phosphorus solute at the Σ7 CSL symmetric tilt boundary (321)[-111] in fcc copper (most energetically favourable site, 1 impurity atom per 0.96 nm²) was studied in DFT (r2SCAN), where its distance from the P solute to the nearest Cu atom equals 2.27 Å, its Bader charge of the phosphorus solute equals -0.57 e and its Voronoi atomic volume of segregated P equals 10.9 Å3.